Simulation summary

| Formula | Space group | Case | Theory | Remark | Result |
|---|---|---|---|---|---|
| Mo₃NbS₂Se₆ | P3m1, No. 156 | neutral Vac_Mo (site 3 of 3), cell size N_atoms = 36 | rMS-RPBEl | - | D(E) averaged from about 0.4 eV below to about 0.4 eV above E_F 0.404 states/eV per atom |
| InTi₃ | Pm3̄n, No. 223 | - | OFR2 | - | D(E) averaged from about 0.4 eV below to about 0.4 eV above E_F 1.410 states/eV per atom |
| Al₂As₂Sr | R3̄m, No. 166 | neutral Alᵢ, relative to the pure elements, supercell of 35 atoms | PBEsol | - | defect formation enthalpy ΔH_f 1.91 eV |
| GaO₆Sc₃ | R3̄, No. 148 | Hf_Sc, 1 out of 12 | r2SCAN | doubtful | ΔE_sub 2.14 eV |
| BiFrPb | Imm2, No. 44 | - | MS1 | - | computed band gap 0.48 eV |
| BrCl₃Cs₂Sn | I4mm, No. 107 | Sb_Sn, 1 out of 5 | mBEEF | - | net spin magnetization integrated over the cell 0.998 μB; largest local magnetic moment (spin contribution) 0.318 μB |
| AlNbNi₂ | P6₃/mmc, No. 194 | neutral Vac_Al, relative to the pure elements, supercell of 32 atoms | LDA | doubtful: it includes the strain energy of another functional's geometry | defect formation enthalpy ΔH_f 3.81 eV |
| HfNi4P2 | P42/mnm | - | TM | - | D(E) averaged from about 0.4 eV below to about 0.4 eV above E_F 0.678 states/eV per atom |
| O₇PV₃ | R3m, No. 160 | (112̄0) surface plane, 4.0 Å thick film | HISS | - | IP 5.14 eV |
| PtTe | - | (101) film, thickness ≈ 14 Å | LDA | - | E_vac − E_F 5.05 eV |
| Ag₆AlMg₅ | C2/m, No. 12 | Mn_Mg (site 3 of 3), 1 out of 10 | PET-OMat-S (machine-learned potential) | - | ΔE_sub 1.07 eV |
| Co₇Fe | P6̄m2, No. 187 | Al_Co (site 3 of 4), 14.3% Al doping | LDA | - | D(E) averaged from about 0.4 eV below to about 0.4 eV above E_F 1.249 states/eV per atom; degree of spin polarisation around E_F -29.75 %; net spin magnetization integrated over the cell 10.81 μB; largest local magnetic moment (spin contribution) 2.310 μB |
| Cu₂MoSe₄ | P4̄2m, No. 111 | sheet, 1-layer | r2SCAN+rVV10 | - | cleaving energy 0.30 J/m² |
| tungsten | - | Re_W, 1 out of 32 | revTPSS | doubtful: it includes the strain energy of another functional's geometry | ΔE_sub 0.24 eV |
| trilayer nickelate La438 | - | - | r2SCAN | - | D(E) averaged from about 0.4 eV below to about 0.4 eV above E_F 0.192 states/eV per atom; degree of spin polarisation around E_F -31.04 %; largest local magnetic moment (spin contribution) 0.740 μB |
| Mo₄Nb₅W | P4/mmm, No. 123 | (101) surface plane, 12.5 Å thick film | rev-vdW-DF2 | - | computed band gap 0.00 eV |